Simulation summary

DFT-PBEsol gives a (11-20) slab of BaNiO3 [No. 186] (slab thickness = 5.6 Å) a surface energy γ of 0.86 J m⁻². r²SCAN+rVV10 predicts that a (010) slab of Ga6P5Sb [No. 8] (slab thickness = 17.6 Å) has a surface energy γ of 1.09 J m⁻². DFT-r2SCAN predicts that a (001) slab of WRu2 [No. 141] (slab thickness = 11.7 Å) has a surface energy γ of 3.45 J m⁻². SG4 predicts that the (11-20) surface of MgCd2STe2 [P3m1] (11.0 Å film) (remark: doubtful: it includes the strain energy of another functional's geometry) has a surface energy γ of 0.24 J m⁻².